Simulation summary

formula	symmetry	system	functional	O vacancy donor level below the CBM [eV]	deepest defect level measured from the nearest band edge [eV]
InNa3O3	P21/c	missing oxygen atom	r²SCAN, against HSE06's band edges	1.17	1.25